According to r2SCAN+U, Ba3Fe2WO9 (#164) (at 300 K) has a heat-carrier mean free path (median) of 21 nm, a median velocity of the phonons responsible for heat conduction of 2.8 km s⁻¹ and a median τ of heat-carrying phonons of 7.1 ps.
At the r2SCAN+rVV10 level, TiMo2Se4S2 (#156) (remark: has imaginary modes) shows a min. phonon freq. (imag. as negative) of -12 cm⁻¹.